DD-RSH-CAM with spin-orbit coupling run on BeS5Zn4 (I-4m2, no. 119) finished: calculated energy by which the lowest direct gap exceeds the band gap with the DD-RSH-CAM functional = 0.00 eV
DD-RSH-CAM run on Al2Ca3O12Si3 (Ia-3d, no. 230) finished: calculated energy by which the lowest direct gap exceeds the band gap with the DD-RSH-CAM functional = 0.00 eV